Computed values

Within PBE, a slab model of the (110) surface of AgGaS2 (approximately 8 Å thick, indexed in the ordered unit cell, with O on the outermost S sites) is found to have a conduction band minimum below the vacuum level of 4.5 eV.
the (110) LiSi2N3 surface (Cmc21, #36) (4.6 Å thick layer) was studied in LDA, where its conduction band minimum below the vacuum level equals 2.3 eV.